Simulation summary

* Mg3BeS2Se2 (R3m, rhombohedral), under biaxial strain of -2.25% in the (10-10) plane, other dimensions fixed: PET-OMAD-S (machine-learned potential) energy relative to the unstrained structure 9.604 meV/atom, mean in-plane normal stress in the tension-positive convention -3.280 GPa
* Bi2CaSr2 (Cmc21, orthorhombic), under biaxial strain of +3% in the (001) plane, other dimensions fixed: r²SCAN (remark: doubtful: it relaxed to a cell whose proportions differ from the given one's by over 8%) energy relative to the unstrained structure 15.12 meV/atom, mean in-plane normal stress in the tension-positive convention 1.964 GPa
* Mn5Li7O12 (P2/m, monoclinic), (100) in-plane biaxial strain of -3%: MACE-MPA-0 (machine-learned potential) energy relative to the unstrained structure 16.78 meV/atom, mean in-plane normal stress in the tension-positive convention -10.13 GPa
* CrCs2Br6 (Fm-3m, cubic), uniaxially strained by +3% along [110], zero transverse strain: PET-OMat-S (machine-learned potential) energy relative to the unstrained structure 1.240 meV/atom, longitudinal stress in uniaxial tension (+) or compression (−) 0.339 GPa
* Mg2Hg6S5Se3 (P3m1), +1.2% biaxial strain in the (11-20) plane: MACE-MPA-0+D3(BJ) (machine-learned potential) energy relative to the unstrained structure 1.511 meV/atom, mean in-plane normal stress in the tension-positive convention 0.783 GPa
* N-Nb2O5, (001) in-plane biaxial strain of -1.2%: r²SCAN energy relative to the unstrained structure 5.145 meV/atom, mean in-plane normal stress in the tension-positive convention -4.875 GPa
* PbAu2Ag (Cmc21, orthorhombic), (100) in-plane biaxial strain of -0.75%: PBEsol energy relative to the unstrained structure 0.529 meV/atom, mean in-plane normal stress in the tension-positive convention -0.220 GPa
* Ti2HfSe6 (C2/m, monoclinic), under biaxial strain of -2.4% in the (001) plane, other dimensions fixed: MACE-MPA-0 (machine-learned potential) energy relative to the unstrained structure 9.782 meV/atom, mean in-plane normal stress in the tension-positive convention -2.841 GPa
* C16H4Cl4N4 (P-1, triclinic), (001) in-plane biaxial strain of -0.5%: rVV10 energy relative to the unstrained structure 0.039 meV/atom, mean in-plane normal stress in the tension-positive convention -0.104 GPa
* Al2MoTi3 (P-3m1, trigonal), +1.5% axial strain in the [0001] direction: MS-B86bl energy relative to the unstrained structure 2.157 meV/atom, longitudinal stress in uniaxial tension (+) or compression (−) 3.228 GPa
* La2GeCl2 (R-3m, rhombohedral), under biaxial strain of +2.4% in the (0001) plane, other dimensions fixed: PET-MAD-S 1.6+D3(BJ) (machine-learned potential) energy relative to the unstrained structure 9.675 meV/atom, mean in-plane normal stress in the tension-positive convention 2.022 GPa
* fcc Ar (Fm-3m), -0.8% biaxial strain in the (111) plane: r²SCAN+D3(BJ) energy relative to the unstrained structure 0.119 meV/atom, mean in-plane normal stress in the tension-positive convention -0.066 GPa
* rock-salt YN, uniaxially strained by +1.5% along [001], zero transverse strain: MS2 energy relative to the unstrained structure 2.994 meV/atom, longitudinal stress in uniaxial tension (+) or compression (−) 4.599 GPa
* Si-III, +1.2% axial strain in the [001] direction: HSE06 energy relative to the unstrained structure 1.401 meV/atom, longitudinal stress in uniaxial tension (+) or compression (−) 2.159 GPa
* PbFI, 2D sheet, uniaxial ΔL/L0 = -1% along the in-plane direction orthogonal to a shortest lattice vector: PBEsol energy relative to the unstrained structure 0.513 meV/atom, uniaxial stress (tension positive) -0.462 N/m
* TiO2(B), shear strain of +6.75% between the [001] and [010] directions: SevenNet-0 (machine-learned potential) energy relative to the unstrained structure 8.731 meV/atom, stress in shear 3.432 GPa